Computed values

With DFT (r2SCAN), we obtain for Y3Ge (space group P42/n) a nearest neighbours (Y–Ge) of 3.00 Å.
With DFT (r2SCAN), we obtain for Hf2NNbZr (space group P4/mmm, #123) a wavelength (dip in reflectance) of 450 nm and a reflectance (dip in reflectance) of 48 %.
With hybrid DFT (HSE06), we obtain for C19H16F4O (space group P-1, #2) a computed band gap of 3.47 eV.
With DFT (r2SCAN), we obtain for MoPt (space group P4/mmm, #123) an energy of formation of -0.28 eV per atom.